[DFT (PBEsol)] Ba₄As₂BrI (space group R3̄m, rhombohedral) (remark: doubtful): average high-frequency dielectric constant = 6.404, mean long-wavelength refractive index = 2.530
[DFT (r2SCAN)] Sr₂MgCrO₆ (space group I4/m, tetragonal) (remark: doubtful): average high-frequency dielectric constant = 7.559, mean long-wavelength refractive index = 2.749
[DFT (r2SCAN)] RbCd₂BO₃Cl₂ (space group R32, rhombohedral): average high-frequency dielectric constant = 2.400, mean long-wavelength refractive index = 1.549, double refraction (n_e − n_o) = -0.003
[r2SCAN+D3(BJ)] NaSbOCl₄ (space group C2/m, monoclinic): average high-frequency dielectric constant = 3.235, mean long-wavelength refractive index = 1.799
[DFT (PBEsol)] Zn₂Si₂PAs₃ (space group C2, monoclinic), +3% biaxial strain in the (001) plane (remark: doubtful): average high-frequency dielectric constant = 12.96, mean long-wavelength refractive index = 3.600
[DFT (PBEsol)] RbBaHgAs (space group F4̄3m, cubic) (remark: doubtful): average high-frequency dielectric constant = 18.27, mean long-wavelength refractive index = 4.274
[DFT (r2SCAN)] KCuAgBiCl6 (space group R3): average high-frequency dielectric constant = 3.309, mean long-wavelength refractive index = 1.819, double refraction (n_e − n_o) = -0.248
[DFT (PBEsol)] brownmillerite Sr2In2O5 (space group Ima2), -1% uniaxial strain along [001] (remark: doubtful): average high-frequency dielectric constant = 4.313, mean long-wavelength refractive index = 2.077
[AK13] CaMg2S3 (space group P-3m1): average high-frequency dielectric constant = 4.276, mean long-wavelength refractive index = 2.068, double refraction (n_e − n_o) = 0.010
[DFT (r2SCAN)] CsRbSn2O3 (space group R-3m), at 1.5 GPa (remark: doubtful): average high-frequency dielectric constant = 4.548
[r2SCAN+D3(BJ)] CaZnTa2N2O4 (space group I-42m): average high-frequency dielectric constant = 7.825, mean long-wavelength refractive index = 2.797
[DFT (PBEsol)] ScIn₂Ga₂N₅ (space group Imm2, orthorhombic) (remark: doubtful): average high-frequency dielectric constant = 7.351, average κ_L at 300 K = 45.16 W/m·K, average lattice thermal conductivity of the isotopically pure crystal at 300 K = 46.61 W/m·K, mean long-wavelength refractive index = 2.711
[r2SCAN+D4] Cs₅AgO₂Te (space group P4/mmm, tetragonal): average high-frequency dielectric constant = 3.472, mean long-wavelength refractive index = 1.863
[DFT (r2SCAN)] Ac₂NOBr (space group I4̄m2, tetragonal): average high-frequency dielectric constant = 4.787, mean long-wavelength refractive index = 2.188
[AK13] Sr2Mg3O5 (space group Immm), +1.6% uniaxial strain along [001]: average high-frequency dielectric constant = 3.200, mean long-wavelength refractive index = 1.789
[DFT (PBEsol)] ScIn₂N₃ (space group Cmc2₁, orthorhombic) (remark: doubtful): average high-frequency dielectric constant = 7.387, average κ_L at 300 K = 39.62 W/m·K, average lattice thermal conductivity of the isotopically pure crystal at 300 K = 39.79 W/m·K, mean long-wavelength refractive index = 2.718
[r2SCAN+D3(BJ)-ATM] diantimony pentoxide (space group Fdd2, orthorhombic): average high-frequency dielectric constant = 3.903, mean long-wavelength refractive index = 1.976 [expt.: Sb2O5 (phase not stated): refractive index = 2 (mean index)]
[DFT (LDA)] Ca₄H₆BrCl (space group C2/m, monoclinic), +1.5% biaxial strain in the (010) plane: average high-frequency dielectric constant = 5.109, mean long-wavelength refractive index = 2.260
[DFT (PBEsol)] Ba₂SrAl₂MoO₉ (space group P3̄m1, trigonal): average high-frequency dielectric constant = 5.169, mean long-wavelength refractive index = 2.274
[DFT (PBEsol)] In₃GaTeS₃ (space group Pm, monoclinic), +0.5% biaxial strain in the (001) plane (remark: doubtful): average high-frequency dielectric constant = 12.66, mean long-wavelength refractive index = 3.558
[DFT (PBEsol)] AgTeS (space group P1) (remark: doubtful): average high-frequency dielectric constant = 19.38, mean long-wavelength refractive index = 4.402
[DFT (PBEsol)] AlGeP (space group Cm, monoclinic) (remark: doubtful): average high-frequency dielectric constant = 11.47, mean long-wavelength refractive index = 3.387
[DFT (LDA)] BaCaScTaO6 (space group F-43m): average high-frequency dielectric constant = 4.936, mean long-wavelength refractive index = 2.222, double refraction (n_e − n_o) = 0.000
[DFT (PBEsol)] Zn5S4Te (space group I-4m2) (remark: doubtful): average high-frequency dielectric constant = 6.827, mean long-wavelength refractive index = 2.613
[EV93] BaSrMgMoO6 (space group F-43m): average high-frequency dielectric constant = 4.617, mean long-wavelength refractive index = 2.149, double refraction (n_e − n_o) = 0.000
[HLE16] NaCd₂InS₄ (space group I4̄2m, tetragonal): average high-frequency dielectric constant = 3.952, mean long-wavelength refractive index = 1.988
[DFT (PBEsol)] CsKPdBr₄ (space group I4̄m2, tetragonal): average high-frequency dielectric constant = 3.066, mean long-wavelength refractive index = 1.751
[SOGGA] Ba₄As₂HBr (space group R3̄m, rhombohedral), +3% biaxial strain in the (0001) plane: average high-frequency dielectric constant = 6.941, mean long-wavelength refractive index = 2.635
[DFT (r2SCAN)] CsCaBrCl₂ (space group P4/mbm, tetragonal): average high-frequency dielectric constant = 2.724, mean long-wavelength refractive index = 1.651, double refraction (n_e − n_o) = 0.016
[DFT (r2SCAN)] YAgSe₂ (space group P4̄2₁m, tetragonal): average high-frequency dielectric constant = 7.835, mean long-wavelength refractive index = 2.799
[DFT (PBEsol)] Sr4CaO5 (space group I4/m): average high-frequency dielectric constant = 3.872, mean long-wavelength refractive index = 1.968, double refraction (n_e − n_o) = -0.001
[DFT (PBEsol)] RaO (space group P63/mmc): average high-frequency dielectric constant = 4.922, mean long-wavelength refractive index = 2.219, double refraction (n_e − n_o) = 0.026